Simulation summary

HSE06-D3(BJ)//r2SCAN+rVV10 run on H-covered Si(001)-2×1, with one C atom in the nearest like top site that isn't bonded to the site, reaction H* + H* → H2(g) (recombinative desorption) at neighbouring atoms of two dimers in one row (Si-H and Si-H), 2.36 nm² cell (remark: not checked against measurements) finished: reaction energy to the separated products = 2.30 eV, energy of reaction to the adsorbed products (desorption not included) = 2.22 eV, energy required to desorb the gaseous product = 0.08 eV